Calculated properties

Q: What does r²SCAN give for Hf0.5Zr0.5O2:Dy (12.5 cat%) in the monoclinic P21/c phase with compensating V_O on 3.12% of sites (0 GPa, Hf14Zr14Dy4O62 quasirandom supercell, single configuration)?
A: The one third of the trace of the static dielectric tensor at fixed strain is 18.7, the smallest principal component of the clamped static dielectric tensor is 16.1, the intermediate principal static dielectric constant at constant strain is 19.1 and the greatest principal value of the static relative permittivity tensor at zero strain change is 20.8.

Q: What does PBEsol on HSE06 geometries give for iron substituting for gallium in gallium nitride (charge -1, spin 2, about Cs symmetry, nucleus: Ga with 4 N at 1.90 to 1.97 Å, 3.18 Å from the atom with the most spin) (remark: not a gapped ground state in this method; the isotropic part lacks core polarization)?
A: The ⁶⁹Ga isotropic hyperfine coupling is 9.44 MHz and the Ga-69 dipolar hyperfine constant A_dip (A∥ = A_iso + 2A_dip) is 0.80 MHz.

Task: estimate the HSE06-D3(BJ)//r²SCAN+rVV10 with a CCSD(T) cluster correction result for the reaction H2(g) + Cl* → H* + HCl(g) (exchange with a surface group; the two bonds swap partners) at a surface Ge atom next to Si on Si(001)-(2×1)-Cl surface (2.36 nm² simulation cell) (remark: not checked against measurements; other bonds change too).
Answer: ΔE_rxn from the separated reactants to the separated products 0.48 eV, reaction energy ΔE, separated reactants → adsorbed products (before desorption) 0.32 eV and E_des of the gaseous product 0.16 eV

Task: estimate the rev-vdW-DF2 result for the SiHF3–NiSi(010) adsorption system (nickel/silicon surface termination, Miller indices in the b < a < c setting) (remark: some starts fell apart, so it may be short-lived).
Answer: ΔZPE of adsorption -0.02 eV, q_Bader(ads) -0.15 e, adsorbate-induced work function change, one adsorbate per 1.16 nm² 0.56 eV and ω_max of the adsorbate (harmonic) 1723 cm-1

Q: What does PBEsol (partly with r²SCAN force constants) + T-matrix and Boltzmann transport give for a vacancy on Al's site in alpha-Al2O3 (R-3c) (charge -3, no free-carrier scattering, 1e20 defects/cm³, averaged over directions) (remark: the same calculation in r2SCAN missed its lab check on dopants that give free carriers; the defect's scattering is probably a little low; the change in the bonds probably reaches beyond the atoms calculated; a lower structure may have been missed; this charge state may not be the stable one)?
A: The κ_lat at 300 K with boundary scattering (L = 20 nm) is 10.0 W/(m K), the κ_lat at 300 K with boundary scattering (L = 100 nm) is 15.7 W/(m K) and the κ_lat at 300 K with boundary scattering (L = 1000 nm) is 23.0 W/(m K).

Task: estimate the transition-state theory on optB88-vdW//r²SCAN+rVV10 result for the reaction [C4H9O3P]H* + HfCl4 → [C4H9O3P]HfCl3* + HCl at a full inhibitor layer of butylphosphonic acid (bound by BuPO3H2 → PC4H10O3* + ½ H2; 5.6 per nm²) on bare TiN(100) (1.78 nm² cell, gas at 10 Pa) (remark: not checked against measurements; from a constrained structure, not a true saddle; with estimated vibrations).
Answer: log10 of the reaction probability at 250 °C -50.5

Task: estimate the r²SCAN result for interstitial H in amorphous In-Ga-Zn-O with an In:Ga:Zn atomic ratio of 10:1:1 (charge state +1, H forms a hydroxyl on an O with three In neighbours (2.23, 2.35, 2.41 Å), nearest other O 2.29 Å from H) (remark: a learned potential made the glass; this method's wavenumbers just missed their lab check).
Answer: O-H stretching vibration wavenumber without anharmonic correction 3636 cm-1, bond length d(O-H) 0.971 Å and Bader charge of H 0.56 e

Q: What does HISS give for N on O's site in amorphous In-Ga-Zn oxide (In:Ga:Zn = 3:1:1) (at an O site originally bonded to Ga at 1.86 Å, Zn at 2.06 Å, In at 2.34 Å, In at 2.48 Å) (remark: a learned potential made the glass; not checked against measurements, and a related check on crystals missed; a single hole may be bound too weakly; one site in one model)?
A: The effective electron–electron correlation energy U is -0.36 eV.

Q: What does r²SCAN with HSE06 band edges give for nickel substituting for hafnium in monoclinic hafnium oxide (P2_1/c) (remark: this method missed its lab check)?
A: The most positive stable charge is 2 e.

Q: What does RPBE//rev-vdW-DF2 give for C2 adsorbed on Al-terminated γ-TiAl(110) (remark: the same calculation in rev-vdW-DF2 missed its lab check)?
A: The formation energy relative to CH4(g) and H2(g) is 3.59 eV.

Task: estimate the PBEsol ΔSCF on r²SCAN+rVV10 geometries result for an O atom (in C5MoO5; bonded to C; 3.4 Å above the adsorbate-free surface's top heavy atom) of reacted Mo(CO)6 (split into C5MoO5 (on Mo and O) and CO (on Mo)) on Mo(110), with half a layer of O in threefold hollows (2×1) (coverage 0.89 per nm²) (remark: its lab check passed, but had no case like this; other products may be lower).
Answer: O 1s binding energy (referenced to the Fermi level, calibrated to one measured line) 532.63 eV

Q: What does CCSD(T)//ωB97X-D3(BJ) give for the gas-phase ion-pair formation e⁻ + Rh(OMe) → Rh⁺ + OCH3⁻ + e⁻ (remark: not checked against measurements; an atom's spin-orbit lowering may be too small)?
A: The thermochemical onset at 0 K is 8.45 eV.

Q: What does rev-vdW-DF2//r²SCAN+rVV10 give for pivalic acid adsorbed on bare Ru(0001) (1.01 nm² cell) (remark: this method missed its lab check on desorption)?
A: The adsorption energy of the intact molecule, negative when bound is -1.05 eV.

Task: estimate the r²SCAN + T-matrix and Boltzmann transport result for interstitial Zn in zinc-blende GaP (F-43m) (charge +2, no free-carrier scattering, 1e20 defects/cm³) (remark: this method missed its lab check on dopants that give free carriers; the defect's scattering is probably a little low).
Answer: phonon heat conductivity at a temperature of 200 K 55.8 W/(m K), phonon heat conductivity at a temperature of 400 K 30.4 W/(m K) and phonon heat conductivity at a temperature of 600 K 21.8 W/(m K)

Q: What does LAK + defect scattering theory give for antisite lanthanum on the aluminum sublattice in Al2La (Fd-3m) (remark: not checked against measurements)?
A: The Δρ_0/c in the dilute limit is 57.9 μΩ cm per at.%.

Task: estimate the HSE06 on r²SCAN geometries result for an O atom (bonded to 2 Ga and 1 Zn at 1.81 to 1.99 Å) (the lower in coupling of 2 such) in gallium zinc oxide (amorphous, 1 Ga per 2 Zn) (quenched, defect-free, sample ID 1) (remark: such values missed their lab check; a learned potential made the glass).
Answer: C_Q (e²qQ/h) of ¹⁷O 5.08 MHz